| compound | symmetry | case | method | remark | result |
|---|---|---|---|---|---|
| rhombohedral ordered ZnTe0.25Se0.75 | R-3m, no. 166 | - | GLLB-SC | - | mean electron effective mass 0.21 m_e |
| WMoS3Se | Pmc21 | sheet, 2 layers | mTASK | doubtful | electron affinity 4.28 eV |
| triclinic Hg4SSe2Te | P1, no. 1 | Zn atom occupying a Hg lattice site (next to 1 S, 1 Se and 2 Te), 1-in-16 replacement | DFT-r2SCAN | - | lattice constant a 4.378 Å; lattice constant b 7.557 Å; lattice constant c 7.578 Å; mean distance from the doped site to its 4 nearest neighbours 2.523 Å; change in volume per atom -1.543 % |
| hexagonal Co7Rh3 | P-6m2, no. 187 | - | DFT-PBEsol | - | density of states within about 0.4 eV of the Fermi level 1.173 states/eV per atom; spin polarisation near the Fermi level -15.53 %; shear modulus (Hill average) 119.5 GPa; Young's modulus (Hill average) 308.3 GPa; elastic constant C11 417.2 GPa; elastic constant C12 176.3 GPa |